Simulation summary

crystal, space group, system, method, principal ⁴⁷Ti hyperfine value (smallest in size) [MHz], principal ⁴⁷Ti hyperfine value (middle in size) [MHz], principal ⁴⁷Ti hyperfine value (largest in size) [MHz], core-polarization part of the isotropic ⁴⁷Ti hyperfine coupling [MHz]
rutile TiO2, P42/mnm, "Ga atom occupying a Ti lattice site, charge +1, spin 1, about Cs symmetry, nucleus: Ti with 6 O at 1.83 to 2.13 Å, 2.12 Å from the atom with the most spin", HSE06, 3.10, 3.29, 3.34, -0.89